DFT results

A pair made of a nitrogen-on-selenium substitution and a selenium vacancy in 2H-tungsten diselenide in P6_3/mmc (2H polytype, at the measured lattice, charge +1, atom: W with 1 N at 1.95 Å and 4 Se at 2.50 to 2.51 Å, 1.9 Å from the defect) was studied in r²SCAN ΔSCF (remark: such values missed their lab check, which had only other elements; less sure, as charge may have moved towards the hole), where its W 4f BE shift vs. pristine crystal equals 0.67 eV and its final-state relaxation contribution to the W 4f BE shift from the perfect-lattice value equals -0.06 eV.